{"compound": "VSe2H", "system": "free-standing 2D crystal", "method": "HSE06+D3", "theoretical band gap [eV]": 2.35}
{"compound": "MgZnC", "space_group": "P3m1", "system": "3 + 3 superlattice", "method": "GW (G0W0@HSE06)", "theoretical band gap [eV]": 1.18}
{"compound": "Sc2Rh4Ni2BC", "space_group": "P4/mmm", "system": "1 + 1 superlattice", "method": "DFT (PBEsol)", "theoretical band gap [eV]": 0.00}
{"compound": "Ba2Ca2Mg3Cd", "space_group": "Fmmm", "system": "1 + 1 superlattice", "method": "DFT (PBEsol)", "theoretical band gap [eV]": 0.00}